{"formula": "MgZn3O4", "sg": "Pm", "case": "Cu substituting for Zn (site 2 of 6), 1 in 12", "xc": "PBEsol", "lattice constant a [Å]": 5.558, "lattice constant b [Å]": 3.228, "lattice constant c [Å]": 10.71, "mean distance from the doped site to its 4 nearest neighbours [Å]": 1.980, "change in volume per atom [%]": -0.207}
{"formula": "monoclinic CdHgCl4", "sg": "C2/m, monoclinic", "xc": "PBE+D3(BJ)", "lattice constant a [Å]": 11.88, "lattice constant b [Å]": 3.890, "lattice constant c [Å]": 6.751, "density [g/cm³]": 4.929, "mean distance to the nearest neighbour [Å]": 2.662, "β of the conventional cell [°]": 100.8}
{"formula": "monoclinic Ge3SiO8", "sg": "P2, monoclinic", "case": "indium substitutional on germanium (In(Ge)) (site 1 of 3), 1 out of 6", "xc": "r2SCAN", "lattice constant a [Å]": 4.329, "lattice constant b [Å]": 5.329, "lattice constant c [Å]": 4.809, "mean distance from the doped site to its 6 nearest neighbours [Å]": 2.099, "change in volume per atom [%]": 5.296}
{"formula": "monoclinic HfSi2", "sg": "C2/c, monoclinic", "case": "bismuth substitutional on silicon (Bi(Si)) (next to 4 Hf and 4 Si), 1 out of 20", "xc": "PBEsol", "lattice constant a [Å]": 3.696, "lattice constant b [Å]": 14.48, "lattice constant c [Å]": 3.667, "mean distance from the doped site to its 8 nearest neighbours [Å]": 2.827, "change in volume per atom [%]": 2.908}
{"formula": "hexagonal TiMo3S8", "sg": "P-6m2, hexagonal", "xc": "rVV10", "lattice constant a [Å]": 3.251, "lattice constant c [Å]": 24.61}
{"formula": "orthorhombic HfZr3O8", "sg": "Amm2, orthorhombic", "case": "niobium substitutional on zirconium (Nb(Zr)) (site 2 of 2), 1 out of 6", "xc": "PBE", "lattice constant a [Å]": 3.612, "lattice constant b [Å]": 7.220, "lattice constant c [Å]": 10.47, "mean distance from the doped site to its 4 nearest neighbours [Å]": 2.007, "change in volume per atom [%]": -0.797}
{"formula": "trigonal Pb3SeTe2", "sg": "P-3m1, trigonal", "xc": "PBEsol", "lattice constant a [Å]": 4.476, "lattice constant c [Å]": 10.95, "density [g/cm³]": 8.353, "mean distance to the nearest neighbour [Å]": 3.141, "shortest distance between two atoms [Å]": 3.074}
{"formula": "monoclinic Si5C4Ge", "sg": "Cm, monoclinic", "xc": "PBE", "lattice constant a [Å]": 10.84, "lattice constant b [Å]": 3.172, "lattice constant c [Å]": 8.058}
{"formula": "rhombohedral MgHgS2", "sg": "R3m, rhombohedral", "xc": "PBE", "lattice constant a [Å]": 4.147, "lattice constant c [Å]": 20.10}
{"formula": "TiO", "case": "(11-20)-cut slab, thickness t ≈ 8 Å", "xc": "PBEsol", "lattice constant a [Å]": 2.796, "lattice constant b [Å]": 4.833, "mean distance to the nearest neighbour [Å]": 2.068, "height between the outermost atoms [Å]": 6.807}
{"formula": "monoclinic HfZrO4", "sg": "C2/m, monoclinic", "xc": "PBEsol", "lattice constant a [Å]": 11.28, "lattice constant b [Å]": 3.987, "lattice constant c [Å]": 7.975}
{"formula": "chalcopyrite CuGaSe2", "sg": "I-42d", "case": "Zn substituting for Cu, under +0.75% of biaxial strain in the (001) plane, 1 in 8", "xc": "LDA", "lattice constant a [Å]": 5.565, "lattice constant c [Å]": 11.02, "mean distance from the doped site to its 4 nearest neighbours [Å]": 2.430, "change in volume per atom [%]": 1.444}
{"formula": "tetragonal InAl2Sb3", "sg": "I-4m2, tetragonal", "xc": "PBEsol", "lattice constant a [Å]": 4.446, "lattice constant c [Å]": 18.81}
{"formula": "monoclinic Cd2Zn2SiGeS8", "sg": "C2/m, monoclinic", "case": "antimony substitutional on germanium (Sb(Ge)), 1 out of 4", "xc": "PBE", "lattice constant a [Å]": 12.89, "lattice constant b [Å]": 7.370, "lattice constant c [Å]": 7.399, "mean distance from the doped site to its 6 nearest neighbours [Å]": 2.646, "change in volume per atom [%]": 1.220}
{"formula": "trigonal ZrSnTe4", "sg": "P-3m1, trigonal", "case": "bismuth substitutional on tellurium (Bi(Te)) (next to 3 Zr), doped with 25% bismuth", "xc": "PBE+D3(BJ)", "lattice constant a [Å]": 3.966, "lattice constant c [Å]": 12.96, "mean distance from the doped site to its 3 nearest neighbours [Å]": 3.090, "change in volume per atom [%]": -1.574}
{"formula": "monoclinic TiSiO4", "sg": "P2, monoclinic", "xc": "PBEsol", "lattice constant a [Å]": 5.817, "lattice constant b [Å]": 5.332, "lattice constant c [Å]": 9.231, "density [g/cm³]": 2.435, "mean distance to the nearest neighbour [Å]": 1.674, "β of the conventional cell [°]": 90.14}
{"formula": "trigonal MgCd2PAs", "sg": "P3m1, trigonal", "xc": "PBEsol", "lattice constant a [Å]": 4.217, "lattice constant c [Å]": 6.797}
{"formula": "trigonal Bi3Te2Se", "sg": "P3m1, trigonal", "xc": "PBE+D3(BJ)", "lattice constant a [Å]": 4.360, "lattice constant c [Å]": 23.27}
{"formula": "orthorhombic K2AgAs", "sg": "Cmcm, orthorhombic", "case": "strontium substitutional on potassium (Sr(K)), 1 out of 16", "xc": "PBE", "lattice constant a [Å]": 10.10, "lattice constant b [Å]": 7.970, "lattice constant c [Å]": 6.113, "mean distance from the doped site to its 15 nearest neighbours [Å]": 3.757, "change in volume per atom [%]": -0.429}
{"formula": "monoclinic PtPdGeSi", "sg": "P2_1/m, monoclinic", "xc": "PBEsol", "lattice constant a [Å]": 5.655, "lattice constant b [Å]": 3.577, "lattice constant c [Å]": 6.071, "density [g/cm³]": 10.88, "mean distance to the nearest neighbour [Å]": 2.443, "β of the conventional cell [°]": 90.35}
{"formula": "orthorhombic TiNiSi2", "sg": "Pmmm, orthorhombic", "case": "cobalt substitutional on nickel (Co(Ni)), 1 out of 8", "xc": "PBEsol", "lattice constant a [Å]": 3.499, "lattice constant b [Å]": 3.744, "lattice constant c [Å]": 3.796, "mean distance from the doped site to its 12 nearest neighbours [Å]": 2.584, "change in volume per atom [%]": 0.040}
{"formula": "Pb2FeTaO6", "sg": "P4/mmm", "xc": "PBEsol", "remark": "not the ground state", "lattice constant a [Å]": 3.946, "lattice constant c [Å]": 8.036, "density [g/cm³]": 9.917, "mean distance to the nearest neighbour [Å]": 2.106, "mean distance from Fe to its 6 nearest neighbours [Å]": 1.995}
{"formula": "NaCuSe", "sg": "Cmme", "case": "under +0.8% of biaxial strain in the (110) plane", "xc": "PBE", "lattice constant a [Å]": 5.759, "lattice constant b [Å]": 5.853, "lattice constant c [Å]": 6.953}
{"formula": "monoclinic MgZn4O5", "sg": "Cm, monoclinic", "case": "nitrogen substitutional on oxygen (N(O)) (site 5 of 5), doped with 6.67% nitrogen", "xc": "r2SCAN", "lattice constant a [Å]": 10.69, "lattice constant b [Å]": 3.217, "lattice constant c [Å]": 7.885, "mean distance from the doped site to its 4 nearest neighbours [Å]": 1.946, "change in volume per atom [%]": 0.000}